DFT results

At the r2SCAN+rVV10 level, the added Zr atom (originally bonded to 6 F) carrying 4 H (the surface has 4 F fewer) on β-ZrF4(100) carrying one extra ZrF4 formula unit (1.54 nm^2 surface supercell) shows an atomic charge of Zr from Bader analysis of 2.54 e, a total ligand charge by Bader partitioning of -1.99 e, an outward movement of the Zr atom of -0.90 Å, a shortest Zr-surface bond distance, d_min of 2.13 Å and a no. of Zr-surface bonds left of 3.